Fe4PtNi3 in Pmma, no. 51, neutral Ni vacancy (VNi) (site 2 of 3), 32-atom simulation cell, with respect to the elemental phases; PBEsol; formation energy 2.26 eV
In6P4AsSb in C2, no. 5, neutral P vacancy (VP) (site 3 of 4), 36-atom simulation cell, with respect to the elemental phases; MACE-MPA-0 (machine-learned potential); formation energy 1.80 eV